Calculated properties

hybrid DFT (HSE06) predicts that Ca5Al2P6 in Pbam (remark: with a line 99% as strong at 411 cm⁻¹) has a frequency of the strongest Raman line in HSE06 of 130 cm⁻¹.

hybrid DFT (HSE06) gives MgTiN2 in R-3m (remark: with a line 81% as strong at 711 cm⁻¹) a frequency of the strongest Raman line in HSE06 of 492 cm⁻¹.